α-cristobalite SiO2(101) with 4.9 single silanols per nm², Zr atom (in C12H29O4Zr; bonded to 4 O, and to 2 O of the surface) of reacted Zr(OiPr)4 (turned into C12H29O4Zr (with H from the slab, on O)), coverage 0.61 per nm² by r2SCAN+rVV10 (remark: other products may be lower) -> shortest bond length Zr-O 1.94 Å, longest bond length Zr-O 2.34 Å, shortest bond length Zr-O (to the surface) 2.11 Å, longest bond length Zr-O (to the surface) 2.54 Å, height above the adsorbate-free surface's top heavy atom 1.5 Å
ZrO2(-111) (monoclinic, hydroxylated, bridging OH at 4.5 nm⁻²), surface Zr atom (bonded to 7 O and H; 1.2 Å below the adsorbate-free surface's top heavy atom) beside intact adsorbed SiH2(NEt2)2, θ = 0.75 nm⁻² by r2SCAN+rVV10 (remark: a bond of the surface opens) -> shortest bond length Zr-O 2.10 Å, longest bond length Zr-O 2.38 Å, bond length Zr-H 2.15 Å